Simulation summary

TbOBr [R-3m] by HSE06 hybrid DFT (remark: 4f levels left out) -> calculated least direct gap 4.03 eV
V4MgO10 [P-1] by r²SCAN+U -> calculated least direct gap 1.13 eV
LuLiCl4 [P2/c] by HSE06 hybrid DFT -> calculated least direct gap 6.44 eV, calculated band gap with spin-orbit coupling 6.29 eV
Bi14O24S [Cm] by HSE06 hybrid DFT -> calculated least direct gap 3.95 eV, calculated band gap with spin-orbit coupling 3.56 eV
Rb2CO3 [Pnma] by r2SCAN meta-GGA -> calculated least direct gap 4.40 eV
Ga2InTe3 [C2/m] by HSE06 hybrid DFT -> calculated least direct gap 1.89 eV, calculated band gap with spin-orbit coupling 1.77 eV, density 4.99 g/cm³, energy above competing phases 17 meV/atom
ordered Mg0.4Cd0.2Zn0.4S [Cmc21] by HSE06 hybrid DFT -> calculated least direct gap 3.50 eV, calculated band gap with spin-orbit coupling 3.47 eV
kesterite ZnAg2SiSe4 by HSE06 hybrid DFT -> calculated least direct gap 2.01 eV, calculated band gap with spin-orbit coupling 1.95 eV
Tb2Ti2O7 [Fd-3m] by HSE06 hybrid DFT (remark: 4f levels left out) -> calculated least direct gap 4.54 eV
CdK4As2 [R-3m] by HSE06 hybrid DFT -> calculated least direct gap 1.33 eV, calculated band gap with spin-orbit coupling 1.23 eV
ordered Sc0.25Al0.75N [Cm] by HSE06 hybrid DFT -> calculated least direct gap 5.10 eV, density 3.34 g/cm³, energy above competing phases 156 meV/atom
ScBiO4 [P-421m] by HSE06 hybrid DFT -> calculated least direct gap 1.84 eV, calculated band gap with spin-orbit coupling 1.88 eV